formula & space group & case & method & result \\
\hline
NaP2BiSe6 & P21 & +1% biaxial strain in the (001) plane, other dimensions held & DFT (PBE) & average nearest-neighbor distance 2.361 Å; minimum first-shell coordination distance d$_{min}$ of Bi 2.867 Å; largest Bi–ligand distance in the first coordination shell 3.221 Å \\
Sn$_2$BiNbO$_6$ & - & nanosheet, both in-plane lattice constants changed by +1.6% & DFT (r2SCAN) & average nearest-neighbor distance 2.078 Å; thickness d from the bottommost to the topmost atom 4.299 Å; minimum first-shell coordination distance d$_{min}$ of Sn 2.170 Å; largest Sn–ligand distance in the first coordination shell 2.170 Å \\